Computed values

The point defect Agᵢ in beta-silicon nitride (charge +1, atom: Ag with 9 N at 2.39 to 2.82 Å and 5 Si at 2.75 to 3.08 Å, part of the defect) was studied in r²SCAN ΔSCF (remark: such values missed their lab check, which had only other elements), where its ΔE_B(Ag 3d) relative to Ag_Si (q = -3) equals 4.53 eV, its Ag 3d BE shift due to initial-state effects, relative to the Ag-on-Si defect at q = -3 equals 3.93 eV and its final-state component of the Ag 3d CLS (vs. Ag_Si with q = -3) equals 0.60 eV.